DFT results

With PW91, we obtain for the (11-20) facet of Cd3SeTe2 (space group P3m1, No. 156) (thickness t = 6.7 Å) an electron affinity of 3.78 eV.